transition-state theory on r²SCAN+rVV10 gives the reaction [C4H9S]* + Ru(EtCp)2 → EtCp* + [C4H9S]Ru(EtCp) (Ru(EtCp)2 = bis(ethylcyclopentadienyl)ruthenium) at a full inhibitor layer of butanethiol (bound by BuSH → C4H9S* + ½ H2; 6.1 per nm²), less one molecule per cell, on bare tungsten(110) (at a gas pressure of 10 Pa, in a 1.48 nm² simulation cell) (remark: not checked against measurements; from a constrained structure, not a true saddle; the final products' energy is unknown; the reference layer relaxed to a lower form; with estimated vibrations) a log10 of the site-normalised net rate (s⁻¹) at 150 °C, parallel reactions not considered of -62.2, a log10 of the site-normalised net rate (s⁻¹) at 250 °C, parallel reactions not considered of -50.6 and a log10 of the site-normalised net rate (s⁻¹) at 350 °C, parallel reactions not considered of -42.8.
optB88-vdW//r²SCAN+rVV10 predicts that the reaction Ru(chd)(CO)3 → Ru(chd)(CO)2* + CO (Ru(chd)(CO)3 = tricarbonyl(1,3-cyclohexadiene)ruthenium) on disordered RuO2 layer on Ru(0001), with 3.8 OH per nm² (a model of ruthenium's native oxide) (1.57 nm² periodic slab model) (remark: r2SCAN+rVV10 missed its lab check on barriers; a structure isn't fully relaxed; its electronic state is in doubt; one patch of a glass that a learned potential made; other bonds change too) has a transition-state energy referenced to the reactants at infinite separation of -0.18 eV and a largest E_a from a path minimum of 1.15 eV.
transition-state theory on rev-vdW-DF2//r²SCAN+rVV10 predicts that the reaction O-[C3H9Si]* + InMe3 → O-InMe2* + [C3H9Si]Me (InMe3 = trimethylindium) at a full inhibitor layer of (dimethylamino)trimethylsilane (bound by SiMe3(NMe2) + H* → SiC3H9* + C2H7N; 2.7 per nm²), less one molecule per cell, on a-Al2O3 with a surface OH coverage of 7.2 per nm² (at a gas pressure of 10 Pa, in a 1.11 nm² simulation cell) (remark: not checked against measurements; one patch of a glass that a learned potential made; the slab has a lower form; with estimated vibrations) has a log10(k/s⁻¹) from the adsorbed state at 250 °C of -17.5.
HSE06-D3(BJ)//r²SCAN+rVV10 predicts that bis(ethylcyclopentadienyl)ruthenium adsorbed on a full inhibitor layer of benzoic acid (bound by PhCOOH + OH* → C7H5O2* + H2O; 3.4 per nm²) on a-SiO2 with a surface OH coverage of 4.1 per nm² (1.45 nm² periodic slab model) (remark: not checked against measurements; one patch of a glass that a learned potential made; the slab has a lower form) has a molecular adsorption energy (negative if bound) of -0.84 eV.
transition-state theory on optB88-vdW//r²SCAN+rVV10 gives H2O adsorbed on a full inhibitor layer of 1-hexyne (bound by BuCCH → C6H9* + ½ H2; 6.3 per nm²) on bare ruthenium(0001) (1.57 nm² periodic slab model) (remark: r2SCAN+rVV10 missed its lab check on layers' densities and losses) an Arrhenius parameter E_a of molecular desorption at 250 °C of 0.06 eV, a log10 of the molecular desorption rate constant in s⁻¹ at 150 °C of 12.4, a log10 of the molecular desorption rate constant in s⁻¹ at 250 °C of 12.6, a log10 of the molecular desorption rate constant in s⁻¹ at 350 °C of 12.7 and a log10 of the molecular desorption rate constant in s⁻¹ at 450 °C of 12.7.
transition-state theory on optB88-vdW//r²SCAN+rVV10 predicts that bis(ethylcyclopentadienyl)ruthenium adsorbed on a full inhibitor layer of octylphosphonic acid (bound by OctPO3H2 → PC8H18O3* + ½ H2; 5.4 per nm²) on bare copper(111) (at a gas pressure of 10 Pa, in a 1.48 nm² simulation cell) (remark: not checked against measurements; with estimated vibrations) has a log10 of the equilibrium site occupancy (fraction of sites) by the intact molecule at 250 °C, neglecting reactions of -9.1.
rev-vdW-DF2//r²SCAN+rVV10 gives the reaction Ru(tmm)(CO)3 → Ru(tmm)(CO)2* + CO* (Ru(tmm)(CO)3 = tricarbonyl(trimethylenemethane)ruthenium) at a full inhibitor layer of isopropanol (bound by iPrOH → C3H7O* + ½ H2; 5.0 per nm²) on bare TiN(100) (1.78 nm² cell) (remark: not checked against measurements; its electronic state is in doubt) an activation barrier relative to the adsorbed state of 2.41 eV.
HSE06-D3(BJ)//r²SCAN+rVV10 gives the reaction O-[C3H9Si]* + HfCl4 → O-HfCl3* + [C3H9Si]Cl at a full inhibitor layer of (dimethylamino)trimethylsilane (bound by SiMe3(NMe2) + H* → SiC3H9* + C2H7N; 3.1 per nm²) on hydroxylated monoclinic HfO2(-111) slab with a terminal OH density of 2.3 nm⁻² and a bridging OH density of 2.3 nm⁻² (1.31 nm² periodic slab model) (remark: not checked against measurements) an E(separated products) − E(separated reactants) of -0.65 eV.
transition-state theory on r²SCAN+rVV10 predicts that H2 adsorbed on amorphous WO3 with 4.1 OH per nm² (a model of tungsten's native oxide), carrying the product of Mo(C6H6)2 → Mo(C6H6)* + C6H6 (at a gas pressure of 10 Pa, in a 1.46 nm² simulation cell) (remark: not checked against measurements; one patch of a glass that a learned potential made; the precursor's own reaction is doubtful) has a log10 of the equilibrium site occupancy (fraction of sites) by the intact molecule at 250 °C, neglecting reactions of -7.9.
r²SCAN+rVV10 predicts that bis(ethylcyclopentadienyl)ruthenium adsorbed on a full inhibitor layer of aniline (bound by aniline → C6H6N* + ½ H2; 4.3 per nm²) on bare (110) face of NiAl (0.92 nm² periodic slab model) has a shortest H···H distance between the molecule and an inhibitor of 2.13 angstrom, a vertical distance of the precursor's Ru above the undisturbed layer's highest heavy atom of 2.8 angstrom and a Q_Bader(adsorbate) of 0.00 e.
transition-state theory on r²SCAN+rVV10 gives the reaction Hf(NMe2)4 → C8H23HfN4* + H* (by C-H scission; Hf(NMe2)4 = tetrakis(dimethylamido)hafnium) at a full inhibitor layer of acetylacetone (enol) (bound by Hacac → C5H7O2* + H*; 2.6 per nm²) on clean (001) surface of C54-TiSi2 (at a gas pressure of 10 Pa, in a 1.57 nm² simulation cell) (remark: not checked against measurements; the slab has a lower form; with estimated vibrations) a log10(k/s⁻¹) from the adsorbed state at 250 °C of -8.2 and a log10 of the probability of reaction per gas-surface collision at 250 °C of -21.5.
transition-state theory on ωB97M-V//r²SCAN+rVV10 gives the reaction Mo(NtBu)2(NMe2)* + H2 → MoH(NtBu)(NHtBu)(NMe2)* on β-Si3N4(0001) with 6.0 OH and 6.0 NH per nm², carrying the product of O-H* + Mo(NtBu)2(NMe2)2 → O-Mo(NtBu)2(NMe2)* + HNMe2 (at a gas pressure of 10 Pa, in a 1.50 nm² simulation cell) (remark: not checked against measurements; a lower path may exist; the precursor's own reaction is doubtful; the product can fall back, so it assumes a further step that takes 1 s; the slab has a lower form; with estimated vibrations) a log10 of the site-normalised net rate (s⁻¹) at 150 °C, parallel reactions not considered of -17.3, a log10 of the site-normalised net rate (s⁻¹) at 250 °C, parallel reactions not considered of -13.5, a log10 of the site-normalised net rate (s⁻¹) at 350 °C, parallel reactions not considered of -11.9 and a log10 of the site-normalised net rate (s⁻¹) at 450 °C, parallel reactions not considered of -11.8.
transition-state theory on HSE06-D3(BJ)//r²SCAN+rVV10 predicts that the reaction RuEt(CO)2* + H2 → RuH(CO)2* + C2H6 on wurtzite CoO(0001) with 5.7 bridging OH per nm² (a model of cobalt's native oxide), carrying the product of O-H* + RuCpEt(CO)2 → O-RuEt(CO)2* + CpH (1.40 nm² cell, gas at 10 Pa) (remark: not checked against measurements; a higher saddle may lie on the way) has a log10 of the site-normalised net rate (s⁻¹) at 150 °C, parallel reactions not considered of -2.5, a log10 of the site-normalised net rate (s⁻¹) at 250 °C, parallel reactions not considered of -1.6, a log10 of the site-normalised net rate (s⁻¹) at 350 °C, parallel reactions not considered of -0.9 and a log10 of the site-normalised net rate (s⁻¹) at 450 °C, parallel reactions not considered of -0.5.
r²SCAN+rVV10 gives MoO2Cl2 adsorbed on a full inhibitor layer of butanal (bound by butanal → C4H7O* + ½ H2; 5.4 per nm²) on bare Pt(111) (1.67 nm² cell) (remark: not checked against measurements; the reference layer relaxed to a lower form) a molecular adsorption energy (negative if bound) of -0.41 eV.
ωB97M-V//r²SCAN+rVV10 gives the reaction Mo(cht)(CO)2* + H2 → Mo(cht)(CO)2(H2) (which leaves the surface) on AlN(0001), with NH2 on three in four of the top Al atoms and NH3 on the rest, carrying the product of Mo(cht)(CO)3 → Mo(cht)(CO)2* + CO (1.00 nm² periodic slab model) (remark: not checked against measurements; the polar slab has an unscreened field) an E(separated products) − E(separated reactants) of 0.52 eV.
optB88-vdW//r²SCAN+rVV10 gives the reaction Mo(CO)2(NO)* + H2 → Mo(CO)(NO)(H2)* + CO (with further changes of bonds, with the co-reactant's H-H bond parted) on hydroxylated monoclinic ZrO2(-111), with 4.5 bridging OH per nm², carrying the product of O-H* + Mo(MeCp)(CO)2(NO) → O-Mo(CO)2(NO)* + MeCpH (1.33 nm² cell) (remark: not checked against measurements; the reference surface relaxed to a lower form) an activation barrier relative to the adsorbed state of 1.08 eV, a transition-state energy referenced to the reactants at infinite separation of 1.00 eV and an energy of the adsorbed products relative to the separated reactants of 0.93 eV.